First-principles data

| Crystal | Space group | Case | Theory | Remark | Highest-frequency Γ mode without LO–TO splitting [1/cm] |
|---|---|---|---|---|---|
| Mg2PbGeAs4 | I-4 | - | r2SCAN | without LO-TO splitting | 303 |
| Zr2SnPtSe8 | P3m1 | +3% biaxial strain in the (0001) plane | rVV10 | without LO-TO splitting | 224 |
| Ge3As4 | I-43d | - | r2SCAN | without LO-TO splitting | 264 |
| ZrGe | Cmcm | (001)-plane biaxial strain: +1.5% | HSE06 | without LO-TO splitting | 252 |